{"formula": "rutile SnO₂", "case": "Sb_Sn-In_Sn, charge +1, spin 1/2, about Cs symmetry, nucleus: Sn with 6 O at 2.05 to 2.08 Å, 4.77 Å from the atom with the most spin, mean of 2 alike", "xc": "PBEsol on HSE06 geometries", "remark": "the isotropic part lacks core polarization", "isotropic component of the tin-119 hyperfine tensor [MHz]": 25.7, "anisotropic part (A∥ − a)/2 of the ¹¹⁹Sn hyperfine interaction [MHz]": -0.17}